rhombohedral antimony tritelluride [No. 166], point defect O_Te, 6c Wyckoff site, 3 Sb neighbors, mean distance 3.00 Å
functional: HSE06 hybrid DFT
shortest O–Sb bond length, q = 0: 2.01 Å
off-center displacement of O (charge state 0): 1.12 Å